DFT results

Q: What does ωB97X-D3(BJ) give for gaseous Ru(CO)2(PH3)⁺ (doublet, cation of: dicarbonyl(phosphine)ruthenium)?
A: The zero-point energy correction is 1.222 eV.

Q: What does r²SCAN give for an O atom (bonded to 1 In and 3 Zn; 3.27 Å from the defect) at an O vacancy (charge 0; the missing O was bonded to 4 Zn; nearest metals Zn at 1.4 Å, Zn at 1.7 Å, Zn at 2.1 Å, Zn at 2.5 Å and Zn at 3.6 Å) in amorphous In-Zn-O with In:Zn = 1:5 (remark: not checked against measurements; a learned potential made the glass; with the core hole its sign may differ)?
A: The initial-state O 1s core-level shift (CLS) from the mean O binding energy in the defect-free film is 0.44 eV and the defect-induced initial-state shift in the O 1s binding energy of the same atom is 0.13 eV.

Q: What does r2SCAN ΔSCF on HSE06 geometries give for a Ga atom (bonded to 3 O at 1.87 to 1.94 Å and 1 In at 2.70 Å; 1.7 Å from the defect's centre; 6.8 Å into the amorphous InGaZnO4 from the interface) at an O vacancy (charge 0; 5.2 Å into the amorphous InGaZnO4 from the interface) in a stack of amorphous HfO2 on amorphous InGaZnO4 (remark: atoms' shifts narrowly missed their lab check; one small model of the interface)?
A: The Ga 2p BE shift (reference: mean peak position inside the amorphous InGaZnO4, defect absent) is -0.35 eV.

Task: estimate the transition-state theory on ωB97M-V//r2SCAN+rVV10 result for tricarbonyl(cycloheptatriene)molybdenum adsorbed on a full inhibitor layer of ethanol (bound by EtOH + OH* → C2H5O* + H2O; 5.4 per nm²) on amorphous Al2O3 with 7.2 OH per nm² (1.11 nm² cell, gas at 10 Pa) (remark: not checked against measurements; one patch of a glass that a learned potential made; the slab has a lower form; with estimated vibrations).
Answer: log10 of the equilibrium site occupancy (fraction of sites) by the intact molecule at 250 °C, neglecting reactions -7.5

Task: estimate the r²SCAN result for the Σ3(33-1)/(1 1 13)[1-10] asymmetric tilt GB in diamond cubic Si.
Answer: smallest Si-Si interatomic spacing 2.31 angstrom

Task: estimate the transition-state theory on CCSD(T)//PBE0-D3(BJ) result for the gas-phase reaction InH2Et → InH + C2H6 (remark: not checked against measurements).
Answer: log10 of the high-pressure-limit unimolecular rate constant k∞ in s⁻¹ at 200 °C -11.2, log10 of the high-pressure-limit unimolecular rate constant k∞ in s⁻¹ at 300 °C -6.9 and log10 of the high-pressure-limit unimolecular rate constant k∞ in s⁻¹ at 400 °C -3.9

Task: estimate the RPBE//rev-vdW-DF2 result for Si-terminated C49-TiSi2(021) (unit cell with a < c < b) with an adsorbed layer of CO (slab area 1.36 × 10⁻¹⁴ cm² per cell) (remark: not checked against measurements).
Answer: mean adsorption energy per adsorbate at 11.1 per nm² (negative values mean binding) -0.36 eV and mean adsorption energy per adsorbate at 11.8 per nm² (negative values mean binding) -0.27 eV

Q: What does PBEsol give for t-Hf0.5Zr0.5O2 (space group P42/nmc) with 6.25% Al on cation sites, 1.56% compensating V_O and 1.56% uncompensated V_O, each per O site (zero external stress, random alloy modelled by one Hf15Zr15Al2O62 SQS) (remark: the same calculation in r2SCAN+rVV10 missed its lab check; the cell is held, and may deform if free; linear only in small fields; functionals disagree widely; the atoms moved further after the cell was relaxed, which leaves some stress)?
A: The mean static relative permittivity at constant strain is 70.2, the lowest principal static dielectric constant at constant strain is 20.4, the middle principal static relative permittivity at fixed strain is 75.8 and the highest principal static relative permittivity at constant strain is 114.4.

Task: estimate the RPBE//r2SCAN+rVV10 result for the reaction Hf(py)* + pyridine(g) → Hf(py)2* (py = pyridine) at the added Hf atom (originally bonded to 6 F) on HfF4(100) with one added HfF4 unit (periodic surface cell, 1.52 nm² in area) (remark: not checked against measurements).
Answer: reaction energy ΔE for taking up the ligand -0.59 eV

Task: estimate the PBEsol + Landauer transport result for the hcp Ru(0001) / 15.8 O atoms per nm² / hcp Ru(0001) junction (listed from the bottom up, close-packed rows parallel) (remark: the same calculation in r2SCAN missed its lab check on sharp joins of pure metals; an idealized interface).
Answer: resistance–area product (RA) 0.644 fΩ m², mean reflection coefficient for electrons 52.1 % and G/A (Landauer) 0.8090 ×10¹⁵ S/m²

Q: What does r²SCAN give for an O atom (bonded to 3 Ga at 1.86 to 1.89 Å) in amorphous InGaZnO4 of low density (5.53 g/cm³) (defect-free, quenched sample 6) (remark: such values missed their lab check; a learned potential made the glass)?
A: The ¹⁷O NMR quadrupolar coupling parameter C_Q is 5.54 MHz and the asymmetry parameter of the nuclear quadrupole interaction is 0.24.

Q: What does DD-PBE0 give for N on O's site in amorphous In-Zn oxide (In:Zn = 1:2) (at an O site originally bonded to Zn at 1.96 Å, In at 2.22 Å, In at 2.23 Å, In at 2.26 Å, Fermi level at the conduction band minimum, against ½N2 and ½O2) (remark: a learned potential made the glass; not checked against measurements, and a related check on crystals missed; one site in one model)?
A: The E^f (q = +1) is 6.01 eV and the E^f (q = -1) is 3.66 eV.

Q: What does r²SCAN give for an O atom (bonded to 3 Ga; 2.64 Å from the defect) at an O vacancy holding one H (charge +1; as H on metal; the missing O was bonded to 3 Ga; nearest metals Ga at 1.8 Å, Ga at 2.0 Å, Ga at 2.9 Å, Ga at 3.0 Å and Ga at 3.4 Å) in non-crystalline Ga2O3 (remark: not checked against measurements; a learned potential made the glass; without the cell's charged background, about 0.2 eV higher per unit of positive charge; with the core hole its sign may differ)?
A: The initial-state O 1s core-level shift (CLS) from the mean O binding energy in the defect-free film is 0.37 eV and the defect-induced initial-state shift in the O 1s binding energy of the same atom is 0.04 eV.

Task: estimate the TASK on r2SCAN geometries result for ZnO (P63mc) with Ga on 2.78% of the Zn sites (1.2×10²¹ cm⁻³) (periodic array of neutral dopants, at the undoped r2SCAN lattice, no spin-orbit coupling) (remark: not checked against measurements).
Answer: Fermi energy measured from the bottom of the conduction band for rigid filling of the undoped host bands with as many electrons 1.139 eV and Fermi-level DOS of the undoped crystal in the rigid-band approximation (RBA) at the same electron density n 2e+21 per eV per cm³

Q: What does HSE06 on r2SCAN geometries give for an O atom (bonded to 1 In and 3 Zn; 3.64 Å from the defect) at interstitial H (charge -1; as a hydroxyl; nearest metals Zn at 2.3 Å, Zn at 2.4 Å, Zn at 2.5 Å, Zn at 2.7 Å and Zn at 2.9 Å) in amorphous In-Zn-O with In:Zn = 1:3 (remark: such values missed their lab check; a learned potential made the glass; it may ionize in a larger cell; metals trap two of the electrons, and in HSE06 such forms are almost never as stable as charge +1; includes a lasting rearrangement of the glass)?
A: The ¹⁷O NMR quadrupolar coupling parameter C_Q is -2.60 MHz.

Task: estimate the scalar-relativistic r2SCAN result for a pair of neutral Ba and Pb atoms in vacuum (spin-polarized (unrestricted), lowest state found).
Answer: number of excess majority-spin electrons at a distance of 1.1 Å 0.00, number of excess majority-spin electrons at a distance of 1.2 Å 0.00, number of excess majority-spin electrons at a distance of 1.3 Å 0.00, number of excess majority-spin electrons at a distance of 1.4 Å 0.00, number of excess majority-spin electrons at a distance of 1.5 Å 0.00 and number of excess majority-spin electrons at a distance of 1.6 Å 0.00